With r2SCAN+D3, we obtain for Ca1 Nd2 Se2 Te8 (No. 115) (remark: 4f levels left out) a theoretical electronic band gap of 0.00 eV. Calculations on Cl4 H2 S1 Zn4 (No. 36) with HSE06 yield a theoretical electronic band gap of 5.26 eV. Calculations on As2 C1 Ta2 (No. 166) with vdW-DF3-opt2 yield a theoretical electronic band gap of 0.00 eV. Calculations on SrSe3 (P4/n) with r2SCAN+rVV10 yield a theoretical electronic band gap of 1.41 eV. Calculations on BaPbFeMoO6 (R3m) with r2SCAN yield a theoretical electronic band gap of 0.00 eV. With HSEsol, we obtain for Ba2 N6 Ti1 Y2 Zr1 (No. 5) a theoretical electronic band gap of 2.42 eV. Calculations on Ge1 O4 Pt1 (No. 43) with r2SCAN yield a theoretical electronic band gap of 1.40 eV. With r2SCAN, we obtain for Fe2 Mn1 Rh1 (No. 216) a theoretical electronic band gap of 0.00 eV. Experiment gives BiO2 (C2/c) an optical gap of 2.0 eV (monoclinic, powder, UV-Vis diffuse reflectance). With HSE06, we obtain for bismuth tetroxide (No. 15) a theoretical electronic band gap of 2.35 eV. Calculations on O6 Pb1 Ta1 Tl1 Zr1 (No. 39) with HSE06 yield a theoretical electronic band gap of 3.23 eV. With HSE06, we obtain for Bi2 Cs1 Rb1 (No. 19) a theoretical electronic band gap of 0.65 eV. With HSE06, we obtain for As4 K4 Li2 Ni1 W1 (No. 23) a theoretical electronic band gap of 0.85 eV. Calculations on Al2 As3 Ga1 (No. 44) with HSE06 yield a theoretical electronic band gap of 2.08 eV. Calculations on In1 Nb1 Ru2 (No. 225) with HSE06 yield a theoretical electronic band gap of 0.15 eV. Calculations on Al14 N15 Sc1 (No. 36) with r2SCAN yield a theoretical electronic band gap of 3.50 eV. With r2SCAN+rVV10, we obtain for B1 H4 N1 (No. 38) a theoretical electronic band gap of 5.26 eV. Calculations on MgAlRhO4 (Imma) with DD-RSH-CAM with spin-orbit coupling yield a theoretical electronic band gap of 4.49 eV. With r2SCAN+U, we obtain for Ni1 O8 V3 (No. 1) a theoretical electronic band gap of 0.82 eV. Calculations on Cu1 Ga1 S4 Zn2 (No. 17) with DD-r2SCANH with spin-orbit coupling yield a theoretical electronic band gap of 2.66 eV. Calculations on lithium auride (No. 225) (without spin polarization) with HSE06 yield a theoretical electronic band gap of 0.00 eV. With HSE06, we obtain for Ir1 Si2 (No. 64) a theoretical electronic band gap of 0.00 eV. With HSE06, we obtain for Al1 Li1 N16 Si7 W4 (No. 160) a theoretical electronic band gap of 2.45 eV. Calculations on Cs5 P3 Sn1 (No. 62) with r2SCAN yield a theoretical electronic band gap of 1.15 eV. With HSE06, we obtain for Bi13 O20 (No. 195) a theoretical electronic band gap of 1.63 eV.